Computed values

With LAK, we obtain for Th2NAsO in No. 156 (remark: doubtful: it includes the strain energy of another functional's geometry) a formation energy of -2.58 eV/atom.
Calculations on V2Co in No. 140 with MACE-MPA-0 (machine-learned potential) yield a formation energy of -0.08 eV/atom.